1. AlSiP (P3m1), In substituting for Al (next to 3 P and 1 Si), 1 in 18: DFT-PBEsol ΔE_sub 0.66 eV